First-principles data

Crystal & Case & Theory & Remark & Result \\
\hline
interstitial H in amorphous In-Ga oxide (In:Ga = 1:5) & mean over sites & r²SCAN + transition-state theory & a learned potential made the glass; not checked against measurements & log10 proton hopping rate [s⁻¹], lowest-Ea jump to a neighboring O, charge +1, 100 °C 3.5; log10 proton hopping rate [s⁻¹], lowest-Ea jump to a neighboring O, charge +1, 250 °C 6.2; log10 proton hopping rate [s⁻¹], lowest-Ea jump to a neighboring O, charge +1, 400 °C 7.7 \\
an O vacancy holding one H in amorphous In-Ga-Zn oxide (In:Ga:Zn = 5:1:3) & mean over sites & HSE06 + transition-state theory with r²SCAN prefactors & a learned potential made the glass; not checked against measurements; in r2SCAN it would probably ionise first at some sites & log10 rate constant (s⁻¹) at 100 °C for M–H → M′–H transfer over the lowest barrier, q = +1 -10.9; log10 rate constant (s⁻¹) at 250 °C for M–H → M′–H transfer over the lowest barrier, q = +1 -3.9; log10 rate constant (s⁻¹) at 400 °C for M–H → M′–H transfer over the lowest barrier, q = +1 -0.1 \\
an O vacancy holding two H in amorphous In-Ga-Zn oxide (In:Ga:Zn = 1:4:1) & mean over sites & DD-PBE0 + transition-state theory with r²SCAN prefactors & a learned potential made the glass; not checked against measurements & log10 k, k in s⁻¹, for the lowest-barrier conversion of two H on metals into H2, charge state 0, 100 °C -6.7; log10 k, k in s⁻¹, for the lowest-barrier conversion of two H on metals into H2, charge state 0, 250 °C -1.0; log10 k, k in s⁻¹, for the lowest-barrier conversion of two H on metals into H2, charge state 0, 400 °C 2.3 \\
oxygen vacancy in amorphous In–Ga–Zn–O (In:Ga:Zn = 2:1:1) & averaged over sites & DD-PBE0 + transition-state theory with r²SCAN prefactors & a learned potential made the glass; not checked against measurements; in r2SCAN it would probably ionise first at most sites; a larger cell would probably lower r2SCAN's barrier at most sites & log10 of the vacancy hop rate (s⁻¹), lowest-barrier hop, charge state 0, 100 °C -13.1; log10 of the vacancy hop rate (s⁻¹), lowest-barrier hop, charge state 0, 250 °C -5.3; log10 of the vacancy hop rate (s⁻¹), lowest-barrier hop, charge state 0, 400 °C -1.0 \\
an O vacancy holding one H in amorphous In2O3 & mean over sites & HSE06 + transition-state theory with r²SCAN prefactors & a learned potential made the glass; not checked against measurements; in r2SCAN it would probably ionise first at some sites & log10 of the rate in Hz at 100 °C for the lowest-barrier hop that takes H off a metal and into a hydroxyl, charge +1 -2.3; log10 of the rate in Hz at 250 °C for the lowest-barrier hop that takes H off a metal and into a hydroxyl, charge +1 2.0; log10 of the rate in Hz at 400 °C for the lowest-barrier hop that takes H off a metal and into a hydroxyl, charge +1 4.5 \\
interstitial H in amorphous Ga-Zn oxide (Ga:Zn = 1:2) & mean over sites & HSE06 + transition-state theory with r²SCAN prefactors & a learned potential made the glass; not checked against measurements; in r2SCAN it would probably ionise first at some sites & log10 rate constant (s⁻¹) at 100 °C for M–H → M′–H transfer over the lowest barrier, q = -1 2.3; log10 rate constant (s⁻¹) at 250 °C for M–H → M′–H transfer over the lowest barrier, q = -1 5.4; log10 rate constant (s⁻¹) at 400 °C for M–H → M′–H transfer over the lowest barrier, q = -1 7.1 \\
interstitial H2 in low-density a-InGaZnO4 (5.53 g/cm³) & averaged over sites bordering voids & DD-PBE0 + transition-state theory with r²SCAN prefactors & a learned potential made the glass; not checked against measurements & log10 of the lowest-barrier hop rate per second, H2 → H on metal + hydroxyl, charge 0, 100 °C 2.7; log10 of the lowest-barrier hop rate per second, H2 → H on metal + hydroxyl, charge 0, 250 °C 5.2; log10 of the lowest-barrier hop rate per second, H2 → H on metal + hydroxyl, charge 0, 400 °C 6.5 \\
an O vacancy in amorphous Ga2O3 & mean over sites & HISS + transition-state theory with r²SCAN prefactors & a learned potential made the glass; not checked against measurements; in r2SCAN it would probably ionise first at most sites; a larger cell would probably lower r2SCAN's barrier at most sites & log10 of the vacancy hop rate (s⁻¹), lowest-barrier hop, charge state 0, 100 °C -16.7; log10 of the vacancy hop rate (s⁻¹), lowest-barrier hop, charge state 0, 250 °C -8.0; log10 of the vacancy hop rate (s⁻¹), lowest-barrier hop, charge state 0, 400 °C -3.1 \\